Within CHGNet 0.3.0 (machine-learned potential), UFe3B2 (P6/mmm) (under biaxial strain of +4.5% in the (0001) plane, other dimensions fixed) (remark: without LO-TO splitting) is found to have a highest-frequency Γ mode without LO–TO splitting of 355 cm⁻¹.